Simulation summary

Q: What does r²SCAN+rVV10 give for P42/nmc tetragonal Hf$_{0.25}$Zr$_{0.75}$O$_2$, Ba on 6.25% of cation sites, compensating O vacancies on 3.12% of O sites (stress-free, one quasi-random Zr23Hf7Ba2O62 cell) (remark: this method missed its lab check; the tetragonal cell is distorted, and is tetragonal only on average; linear only in small fields)?
A: The ⟨ε^S⟩, static relative permittivity is 35.8, the lowest eigenvalue of the clamped static dielectric tensor is 29.0, the median principal value of the static relative permittivity tensor, constant strain is 34.9 and the highest principal component of the static clamped-strain permittivity is 43.7.

Task: estimate the r²SCAN+rVV10 result for monoclinic ZrO$_2$ (P21/c) with compensating vacancies on 1.56% of the O sites and 6.25 cat.% Y successively filling adjacent cation planes perpendicular to the b axis of the polar phase (stress-free, Zr30Y2O63 cell).
Answer: ⟨ε^S⟩, static relative permittivity 19.5, average ion-clamped dielectric constant ε$_∞$ 4.80, lowest eigenvalue of the clamped static dielectric tensor 16.2, median principal value of the static relative permittivity tensor, constant strain 20.5 and highest principal component of the static clamped-strain permittivity 21.9